Computed values

compound	symmetry	system	theory	remark	result
Hf2ZrTiO8	P-42m	-	r²SCANh	-	theoretical E_g^dir 4.840 eV
KSmTe2	R-3m	-	GGA-PBEsol	-	density of states N(E) averaged over approximately E_F ± 0.2 eV 2.475 states/eV per atom; average electron speed at the Fermi level 0.581 10⁵ m/s; spin polarisation near the Fermi level 95.42 %; largest local spin magnetic moment μ_spin 5.282 μB
Ga3PAs2	C2/c	-	BEEF-vdW	-	density of states N(E) averaged over approximately E_F ± 0.4 eV 0.468 states/eV per atom; E_rel (reference: C2/m ordering, 56% unlike pairs) -3.863 meV/atom
PtInSi	P4/nmm	uniaxial [110] strain of +0.75%	vdW-DF2	-	density of states N(E) averaged over approximately E_F ± 0.2 eV 0.334 states/eV per atom
In7Zn5	Pmm2	-	PET-MAD-S 1.6 (machine-learned potential)	-	average volume per atom 21.4 Å3/atom
Pb4SSe2Te	Cccm	-	GGA-PBEsol	-	ΔH_f -0.47 eV per atom
Ag8Sn	I4/mmm	-	GGA-PBEsol	-	compression modulus 111 GPa
Sc4In3N7	I4/mmm	pressure: 12 GPa	LDA	doubtful: the gap is so narrow that the bands may be inverted	effective mass of electrons 0.27 m₀
MgZrIrCo	P-43m	-	LDA	-	net magnetic moment μ 0.09 μ_B/atom
Ca2PbBr6	P-31m	-	r²SCAN	-	theoretical electronic band gap 4.11 eV
LaY2RhPd2Si3	Amm2	-	MACE-MPA-0 (machine-learned potential)	-	Voigt–Reuss–Hill shear modulus 40.44 GPa; Hill Young's modulus E_H 106.6 GPa; VRH Poisson's ratio 0.318; longitudinal wave velocity of the polycrystalline aggregate 4.725 km/s; transverse elastic wave velocity in the polycrystal 2.443 km/s; θ_D from the mean sound velocity 302.4 K
Y3Ge7	Cmmm	-	r²SCAN	-	maximum first-shell bond length around germanium 3.106 angstrom